Formula  Symmetry  Functional  Remark  Net moment [μB/atom]
RbSb(BO3)2  R-3  r2SCAN  -  0.00
SnCdSm  Pnma, orthorhombic  r2SCAN  4f moments left out  0.00
Er4VHO3(C2O4)2(HPO3)3·8H2O  P1  r2SCAN  4f moments left out  0.00
Lu3Y3Th2Rh8  Pm-3m  r2SCAN+rVV10  -  0.00
K3LuSi2O7  P63/mmc  r2SCAN  -  0.00
Pd7Y6  R-3, rhombohedral  r2SCAN  -  0.00
PtAcP  P-6m2, hexagonal  r2SCAN  -  0.00
LaO2H  Pnma, orthorhombic  r2SCAN+rVV10  -  0.00
TaYC2  Pmmn, orthorhombic  r2SCAN  -  0.00
PdLaSb  P63mc, hexagonal  r2SCAN  -  0.00
ScCaGe  I4/mmm, tetragonal  r2SCAN  -  0.00
NiBa2Si  P-6m2, hexagonal  r2SCAN  -  0.07
Rh3Te2  Cmcm, orthorhombic  r2SCAN  -  0.00
HfS2  P63/mmc, hexagonal  r2SCAN+rVV10  -  0.00
BiPdLa  P63/mmc, hexagonal  r2SCAN+rVV10  -  0.00
CaK2F4  Pbam, orthorhombic  r2SCAN+rVV10  -  0.00
IrB2  C2/m, monoclinic  r2SCAN+rVV10  -  0.00
InCl  P4/nmm, tetragonal  r2SCAN+rVV10  -  0.00
GaRuLu  Pnma, orthorhombic  r2SCAN  -  0.00
GaFe5Si4  R-3m, rhombohedral  r2SCAN  -  0.00
YTeS  Cmce, orthorhombic  r2SCAN  -  0.00
BeHg2F6  I-42m, tetragonal  r2SCAN+rVV10  -  0.00
ceria (CeO2)  Fm-3m, cubic  r2SCAN  -  0.00
Ca3AsN  Im-3  PBEsol  -  0.00